Zr₂InS₄ [P2/m, No. 10] was studied in MACE-MPA-0 (machine-learned potential), where its B_0 equals 27 GPa.
Within PBEsol, Ag₃TeF [R3, No. 146] is found to have a B_0 of 43 GPa.
GaB₃N₄ [P-43m, No. 215] was studied in BEEF-vdW, where its B_0 equals 294 GPa.
Within PET-MAD-S 1.6 (machine-learned potential), Ta₂PtPd [Cmmm, No. 65] is found to have a B_0 of 220 GPa.
HgZn₅S₆ [P3m1, No. 156] was studied in PBEsol, where its B_0 equals 74 GPa.
AlSiS3 [P-31m] was studied in SevenNet-0 (machine-learned potential), where its B_0 equals 61 GPa.
Sc3Ni2Zn [P4/mmm] was studied in HSE06, where its B_0 equals 99 GPa.
Within PBEsol, SrMgCu2 [R3m] is found to have a B_0 of 39 GPa.
Within PBEsol, NiAl₂ [Immm, No. 71] is found to have a B_0 of 134 GPa.
Cd₃Hg₂Se₃Te₂ [Cm, No. 8] was studied in MACE-MPA-0+D3(BJ) (machine-learned potential), where its B_0 equals 41 GPa.
Nb2WMo [Fm-3m] was studied in HSE06, where its B_0 equals 246 GPa.